Calculated properties

Calculations on a vacuum-separated Hf0.5Zr0.5O2 (101) slab containing 6 cation planes and constructed from the tetragonal structure (space group P42/nmc) ((hkl) relative to a 3.6 Å × 3.6 Å × 5.2 Å cell, planes alternately Hf and Zr, adsorbate-free, 1 Mg on Hf sites with 1 V_O per 45 Å² cell, dopants one cation layer below the surface) with PBEsol on r2SCAN+rVV10 geometries (remark: not checked against measurements; the doped film is only metastable) yield a solution energy (taking up rock-salt MgO and giving off monoclinic HfO2) of -0.001 eV per Mg and a change on doping in the vacuum-level step (face near the dopants minus far face) of -0.92 eV.